Simulation summary

Calculations on the band of the antisymmetric Si-C stretch of CH3 bonded to Si (mixed with the rock of CH3 bonded to Si; 5 modes per cell) on a-SiO2 with OSi(CH3)3 and OH surface densities of 2.1 and 2.1 nm⁻² (cell area 1.5 nm²) with r²SCAN+rVV10 (remark: such values missed their lab check in r2SCAN+rVV10; one small patch, and a learned potential made the glass; less sure, as it couples to atoms that were held) yield an intensity-weighted ⟨ν̃_harm⟩ of 691 cm^-1 and a harmonic frequency of the deuterated isotopologue (D replacing H) of 555 cm^-1.